We ran r²SCAN+rVV10 on a single W adatom on one layer of pseudomorphic Mo on Ta(110) (remark: the added element's arrangement is assumed) and found that its energy change on exchange with a surface atom is -0.528 eV.

When a single W adatom on one layer of pseudomorphic Rh on Cu(111) is calculated with DFT (PBEsol) (remark: the added element's arrangement is assumed), the energy change on exchange with a surface atom is -1.010 eV.